Computed values

Calculations on BaSi6 (space group Cmcm, #63) with r2SCAN yield a C44 of 52.0 GPa, a C55 of 65.4 GPa and a C66 of 47.2 GPa.
Calculations on AgAlCa (space group P-62m, #189) with r2SCAN yield a volume of 22.1 Å³ per atom.